DFT results

* tellurobismuthite (Bi2Te3), nickel interstitial (Ni(i)): HSE06 nearest-neighbour Ni–Te distance, charge state +2 2.55 Å, nearest-neighbour Ni–Te distance, charge state +1 2.55 Å